DFT results

* L12 PdCu3 (Pm-3m), -2% uniaxial strain along [111]: MEAM (force field) strain energy per atom 3.123 meV per atom, uniaxial stress (tension positive) -4.113 GPa
* TaTi2MgO6 (R3), -0.8% biaxial strain in the (0001) plane: DFT-r2SCAN strain energy per atom 1.322 meV per atom, mean in-plane stress σ∥ (positive = tensile) -2.369 GPa
* SnHf2S5Te (P3m1), +1.5% biaxial strain in the (0001) plane: r2SCAN+D3(BJ) strain energy per atom 4.799 meV per atom, mean in-plane stress σ∥ (positive = tensile) 2.223 GPa
* ZnK2Rb2P2 (R-3m), +1.2% uniaxial strain along [1-100]: DFT-PBEsol strain energy per atom 0.344 meV per atom, uniaxial stress (tension positive) 0.289 GPa
* La4As2SbBi (P2/m), +2.4% uniaxial strain along [100], other dimensions held: PET-OMAD-S (machine-learned potential) strain energy per atom 4.342 meV per atom, uniaxial stress (tension positive) 1.775 GPa
* antimony trisulfide, two-dimensional structure, -0.8% uniaxial strain along a shortest lattice vector: DFT-PBEsol strain energy per atom 0.338 meV per atom, uniaxial stress as force per unit width (positive for tension) -0.339 N/m
* InBi (P4/nmm), -2.4% biaxial strain in the (100) plane: PET-OMat-S (machine-learned potential) strain energy per atom 3.951 meV per atom, mean in-plane stress σ∥ (positive = tensile) -0.677 GPa
* Mg2BaSi2O7 (C2/c), +1% uniaxial strain along [100]: PET-OMAD-S (machine-learned potential) strain energy per atom 0.270 meV per atom, uniaxial stress (tension positive) 0.609 GPa
* Ca6Cd2N (Fm-3m), +1% biaxial strain in the (111) plane, other dimensions held: MACE-MPA-0 (machine-learned potential) strain energy per atom 1.199 meV per atom, mean in-plane stress σ∥ (positive = tensile) 0.655 GPa
* C7H8O2Te (P-1), +0.75% uniaxial strain along [010]: rVV10 strain energy per atom 0.050 meV per atom, uniaxial stress (tension positive) 0.159 GPa
* Sn3Zn6In2Sr4Ge5 (Fmm2), +0.75% biaxial strain in the (001) plane: PET-OMat-S (machine-learned potential) strain energy per atom 0.524 meV per atom, mean in-plane stress σ∥ (positive = tensile) 0.478 GPa
* Pb2SnS3 (Pmmn), -0.5% biaxial strain in the (001) plane: DFT-PBEsol strain energy per atom 0.686 meV per atom, mean in-plane stress σ∥ (positive = tensile) -0.825 GPa
* Cd3MgS2Se2 (R3m), +3% biaxial strain in the (0001) plane: DFT-PBEsol strain energy per atom 13.10 meV per atom, mean in-plane stress σ∥ (positive = tensile) 3.481 GPa
* C3H3N7O3 (P-1), -1.6% biaxial strain in the (100) plane: PET-MAD-S 1.6+D3(BJ) (machine-learned potential) strain energy per atom 0.481 meV per atom, mean in-plane stress σ∥ (positive = tensile) -0.477 GPa
* alpha-strontium metasilicate (C2/c), -1.2% uniaxial strain along [010]: rigid-ion Morse (force field) strain energy per atom 0.328 meV per atom, uniaxial stress (tension positive) -0.572 GPa
* Sn6Ge5Si5 (P3m1), +1% biaxial strain in the (0001) plane: PET-OMat-S+D3(BJ) (machine-learned potential) strain energy per atom 1.863 meV per atom, mean in-plane stress σ∥ (positive = tensile) 1.086 GPa
* AgCo4Ni3 (P3m1), -2.25% biaxial strain in the (0001) plane, other dimensions held: MACE-MPA-0 (machine-learned potential) strain energy per atom 18.07 meV per atom, mean in-plane stress σ∥ (positive = tensile) -11.59 GPa
* NiPd3Fe4 (I4/mmm), +1.6% biaxial strain in the (001) plane: EAM (force field) strain energy per atom 1.436 meV per atom, mean in-plane stress σ∥ (positive = tensile) 0.856 GPa
* VZrCN (R3m), -1% uniaxial strain along [0001]: SevenNet-l3i5 (machine-learned potential) strain energy per atom 1.209 meV per atom, uniaxial stress (tension positive) -3.655 GPa
* RuCr4 (I4/m), -3% biaxial strain in the (100) plane, other dimensions held: MACE-MPA-0 (machine-learned potential) strain energy per atom 36.71 meV per atom, mean in-plane stress σ∥ (positive = tensile) -17.52 GPa
* Mn2CoFe3 (C2/m), +1.6% biaxial strain in the (001) plane: CHGNet 0.3.0 (machine-learned potential) strain energy per atom 2.648 meV per atom, mean in-plane stress σ∥ (positive = tensile) 2.316 GPa
* C16H10ZnN4O2 (P-1), -2.4% uniaxial strain along [100]: SevenNet-l3i5+D3(BJ) (machine-learned potential) strain energy per atom 0.157 meV per atom, uniaxial stress (tension positive) -0.199 GPa
* In2AsP (P4/mmm), +1.5% shear strain between [001] and [110]: DFT-PBEsol (remark: doubtful: the k-mesh, or the interpolation on it, may be too coarse) strain energy per atom 0.199 meV per atom, τ_shear 0.279 GPa
* Hf2GeSiO8 (P-4m2), +1.5% biaxial strain in the (001) plane: PET-MAD-S 1.6+D3(BJ) (machine-learned potential) strain energy per atom 4.493 meV per atom, mean in-plane stress σ∥ (positive = tensile) 4.053 GPa